{"formula": "CuNiCo6Al4", "sg": "I4/mmm", "xc": "optB86b-vdW", "remark": "doubtful: it includes the strain energy of another functional's geometry", "enthalpy of mixing ΔH_mix from the P4/mmm end members CuCo3Al2 and NiCo3Al2 [meV per atom]": 1.661}